Calculated properties

1. 1T-hafnium diselenide, +4.5% shear strain between [11-20] and [0001]: optB88-vdW (remark: without LO-TO splitting) highest phonon wavenumber at q = 0 (without LO–TO splitting) 218 cm-1
2. Ga12Zr (space group Fm-3m): PBEsol density ρ 5.403 g/cm³, avg. NN distance rNN 2.454 Å, unit cell dimension a 10.45 Å, avg. NN distance at the Ga site (5 neighbors) 2.488 Å
3. Hf2MoN4Ti (space group R3m), +2.25% biaxial strain in the (11-20) plane, other dimensions held: PBE avg. NN distance rNN 2.215 Å, min. Mo–1NN distance 2.217 Å, longest Mo–X distance (X = first-shell neighbor) 2.286 Å
4. NiSb2 (nickel diantimonide) (space group Pnnm), +0.8% biaxial strain in the (010) plane: r²SCAN+rVV10 electronic density of states near the Fermi level (within about 0.2 eV) 0.389 states/eV per atom
5. Au2CoInSb (space group P3m1): SevenNet-l3i5 (machine-learned potential) wavenumber of the lowest-lying optical phonon at the Brillouin zone centre (negative if imaginary) 31.31 cm-1
6. CoPt2NiSi4 (space group Pm), at 3 GPa: r2SCAN unit cell dimension a 5.256 Å, length of lattice vector b 3.436 Å, cell length c 5.837 Å, density ρ 9.768 g/cm³, avg. NN distance rNN 2.309 Å, min. Ni–1NN distance 2.250 Å
7. Fe2Mn (space group Cmmm), +1.5% biaxial strain in the (001) plane: PBE electronic density of states near the Fermi level (within about 0.2 eV) 1.141 states/eV per atom, spin polarization near the Fermi level 50.53 %, max. atomic spin moment ms 2.302 μ_B, strain energy 6.051 meV per atom, mean biaxial stress (tension positive) 5.589 GPa
8. Cu3Ni2 (space group C2/m), -1% uniaxial strain along [100]: r2SCAN (remark: doubtful: the average over energy may be far from the value at the Fermi level itself, and can even change the other way) electronic density of states near the Fermi level (within about 0.2 eV) 0.744 states/eV per atom
9. Ba4SSe3 (space group Pm-3m): LDA mean atomic volume 33.7 A^3/atom
10. Pb2SSe (space group R-3m): r2SCAN mean atomic volume 28.0 A^3/atom
11. AsO3Pb (space group Fm-3m), at 8 GPa: PBEsol (remark: without LO-TO splitting) highest phonon wavenumber at q = 0 (without LO–TO splitting) 634 cm-1
12. MoGa4 (space group Immm): PBEsol electronic density of states near the Fermi level (within about 0.2 eV) 0.339 states/eV per atom